Calculated properties

compound  symmetry  case  method  remark  result
β-silicon nitride  P6_3/m, hexagonal  N-on-Si antisite, charge 0, spin 1/2, about C1 symmetry, nucleus: N with 3 N at 1.41 to 1.44 Å, part of the defect and with the most spin  hybrid DFT (HSE06)  -  a_iso(¹⁴N) 117 MHz; axial part b of the ¹⁴N hyperfine interaction (A∥ = a_iso + 2b) 29.6 MHz; e²Qq/h (¹⁴N) -5.48 MHz; EFG asymmetry (Vxx − Vyy)/Vzz 0.06; site spin magnetisation (Voronoi-cell integration) 0.461 electrons; s contribution to the site's PAW-sphere spin magnetisation 0.043 electrons
Si2N2O  Cmc21  Ge on Si's site, charge -1, spin 1/2, about C1 symmetry, nucleus: N with 2 Si at 1.66 to 1.67 Å and 1 Ge at 1.95 Å, 1.95 Å from the atom with the most spin  r2SCAN on HSE06 geometries  this charge is never the stable one; in a test radical the isotropic part was over 25% off the all-electron value  a_iso(¹⁴N) 79.0 MHz; axial part b of the ¹⁴N hyperfine interaction (A∥ = a_iso + 2b) 8.28 MHz
AlN (aluminum nitride)  -  substitutional Si impurity at the N site, charge +1, spin 1, about Cs symmetry, nucleus: N with 4 Al at 1.86 to 1.89 Å, 3.05 Å from the atom with the most spin  hybrid DFT (HSE06)  -  a_iso(¹⁴N) 4.34 MHz; axial part b of the ¹⁴N hyperfine interaction (A∥ = a_iso + 2b) 1.40 MHz; site spin magnetisation (Voronoi-cell integration) 0.051 electrons; s contribution to the site's PAW-sphere spin magnetisation 0.004 electrons; local p-channel spin population (PAW-sphere projection) 0.035 electrons
wurtzite GaN  P63mc  Ga on N's site, charge +3, spin 1/2, about Cs symmetry, nucleus: N with 4 Ga at 1.93 to 1.96 Å, 2.91 Å from the atom with the most spin, mean of 2 alike  DD-PBE0 on HSE06 geometries  this charge is never the stable one  a_iso(¹⁴N) 24.6 MHz; axial part b of the ¹⁴N hyperfine interaction (A∥ = a_iso + 2b) 4.83 MHz; e²Qq/h (¹⁴N) 0.45 MHz; site spin magnetisation (Voronoi-cell integration) 0.096 electrons